Computed values

Task: estimate the r²SCAN+rVV10 result for InP(100)/CdSnP2(100), coincidence cell 2 (remark: not checked against measurements).
Answer: valence-band offset (InP minus CdSnP2) -0.07 eV and conduction-band offset (InP minus CdSnP2) 0.15 eV

Task: estimate the r²SCAN with HSE06 band edges result for a crystalline V3ZrN4 gate on amorphous Al2O3 (remark: a learned potential made the glass; doubtful).
Answer: p-type SBH 4.881 eV

Q: What does r²SCAN+rVV10 with HSE06 band edges give for the Mo(110)–orthorhombic perovskite-structured YAlO3(001) interface?
A: The n-type SBH is 3.03 eV.

Task: estimate the r²SCAN with hybrid band edges result for the amorphous Zr0.8Ho0.2O1.9/4H-SiC interface (remark: a learned potential made the glass; this method failed a lab check: barrier for electrons; 4f levels left out).
Answer: conduction band offset (Zr0.8Ho0.2O1.9 minus 4H-SiC) 0.345 eV

Task: estimate the r²SCAN+rVV10 with HSE06 band edges result for a PdTe(10-10) contact to CrN(100) (remark: this method failed a lab check: a barrier's change between two metals on one substrate).
Answer: n-type SBH 0.66 eV and p-type SBH 0.96 eV

Q: What does r²SCAN with hybrid band edges give for amorphous Si0.9Ti0.1O1.22N0.52 on 4H-SiC (remark: a learned potential made the glass; this method failed a lab check: barrier for electrons)?
A: The conduction band offset (Si0.9Ti0.1O1.22N0.52 minus 4H-SiC) is 1.868 eV.

Task: estimate the DFT-r2SCAN result for a crystalline Rh gate on amorphous HfSiO4, with 4.5 O/nm² at the interface (remark: a learned potential made the glass).
Answer: Φ_m of the separated electrode 5.806 eV and unrelaxed W_sep 0.971 J/m2

Q: What does r²SCAN+rVV10 give for Pm-3m ScRh3(110) on P-4m2 InGaP2(100) [zincblende (110)]?
A: The shortest interfacial contact distance is 2.16 Å and the interface dipole is -0.68 eV.